{"compound": "W3MoO12", "space_group": "Pmm2", "system": "-3% uniaxial strain along [010]", "method": "PBE", "remark": "doubtful: it includes the strain energy of another functional's geometry", "total energy per atom referenced to zero strain [meV atom⁻¹]": 13.48}